Computed values

r2SCAN+rVV10 run on amorphous SiO2 with 4.1 OH/nm², Mo(C6H6)2 adsorbed on a full inhibitor layer of (dimethylamino)trimethylsilane (bound by SiMe3(NMe2) + H* → SiC3H9* + C2H7N; 2.8 per nm²), 1.45 nm² cell (remark: not checked against measurements; a structure isn't fully relaxed; one patch of a glass that a learned potential made; the slab has a lower form) finished: energy of molecular adsorption, with negative values meaning bound = -0.60 eV